rock-salt MgS in Fm-3m / DFT (PBEsol) / energy relative to zinc blende: -78.71 meV atom⁻¹
cobalt mononitride in P63mc / WC (remark: doubtful: it includes the strain energy of another functional's geometry) / energy relative to zinc blende: 58.94 meV atom⁻¹